According to r²SCAN, an unsupported (100) film with a thickness of 1.29 nm, made of Ni-Al compound NiAl (space group No. 221) (9 atomic layers, Al-terminated on both sides, ordered F adlayer of 6.1 atoms/nm² on the top surface, T = 300 K, transport along [010], projected onto atomic spheres) has a fraction of the ballistic conductance carried by layer 6 from the top (Ni) of 18.9 %, a fraction of the ballistic conductance carried by layer 7 from the top (Al) of 1.8 %, a fraction of the ballistic conductance carried by layer 8 from the top (Ni) of 20.1 % and a fraction of the ballistic conductance carried by layer 9 from the top (Al) of 3.0 %.

According to r²SCAN, a freestanding 0.76-nm-diameter nanowire oriented along the [110] direction of Ti-Al compound TiAl (space group No. 123) (indices of the four-atom cell, 8 atoms per repeat, as Al4Ti4, 300 K, current along the wire, by projection on atomic spheres) (remark: magnetic here, unlike the bulk, perhaps spuriously) has a relative contribution of under-coordinated atoms to the ballistic conductance of 98.0 %.

According to r²SCAN, a free-standing 1.55 nm thick (111) film of NiSi2 (space group Fm-3m) (15 atomic layers, both faces Si-terminated and cut 0.78 Å above the next Ni layer, 300 K, current along [10-1], by projection on atomic spheres) has a fraction of the ballistic conductance carried by layer 7 from the top (Si) of 3.3 % and a fraction of the ballistic conductance carried by layer 8 from the top (Ni) of 13.6 %.

According to r²SCAN, an unsupported (111) film with a thickness of 1.23 nm, made of CoSi2 (cobalt silicide) (space group No. 225) (12-atomic-layer slab, Si-terminated on both sides, unrelaxed spacing of 0.77 Å to the subsurface Co layer, ordered O adlayer (8.2 atoms/nm²) on the top surface, T = 300 K, transport along [10-1], projected onto atomic spheres) has a fraction of the ballistic conductance carried by layer 12 from the top (Si) of 4.2 %.

According to r²SCAN, a free-standing 0.99 nm thick (110) film of CuAl2 (space group I4/mcm) (9 atomic layers, both faces Al-terminated and cut 1.35 Å above the next Al layer, with 4.9 N atoms/nm² adsorbed in an ordered layer on the top face, 300 K, current along [001], by projection on atomic spheres) has a ballistic conductance fraction on the N adatoms of 6.5 %, a fraction of the ballistic conductance carried by layer 1 from the top (Al) of 7.2 %, a fraction of the ballistic conductance carried by layer 2 from the top (Al) of 1.9 %, a fraction of the ballistic conductance carried by layer 3 from the top (Cu) of 22.7 %, a fraction of the ballistic conductance carried by layer 4 from the top (Al) of 6.1 % and a fraction of the ballistic conductance carried by layer 5 from the top (Al) of 9.5 %.

At the r²SCAN level, an unsupported (111) film with a thickness of 0.92 nm, made of Al (space group No. 225) (4-layer slab at 300 K, current in the [10-1] direction, from site projections within atomic spheres) shows a ballistic conductance projected onto layer 1 from the top, normalized to the total of 26.6 % and a ballistic conductance projected onto layer 2 from the top, normalized to the total of 23.4 %.

According to r²SCAN, a freestanding 1.01-nm-diameter nanowire oriented along the [100] direction of W (space group No. 229) (16-atom repeat unit, axial transport at 300 K, atomic-sphere projection) has a relative contribution of under-coordinated atoms to the ballistic conductance of 86.0 %.

At the r²SCAN level, an unsupported (010) film with a thickness of 1.17 nm, made of NiSi (nickel silicide) (space group No. 62) (7-layer slab at 300 K, current in the [100] direction, from site projections within atomic spheres) shows a fraction of the ballistic conductance carried by layer 1 from the top (Ni/Si) of 18.2 %, a fraction of the ballistic conductance carried by layer 2 from the top (Ni/Si) of 13.1 %, a fraction of the ballistic conductance carried by layer 3 from the top (Ni/Si) of 12.5 % and a fraction of the ballistic conductance carried by layer 4 from the top (Ni/Si) of 12.4 %.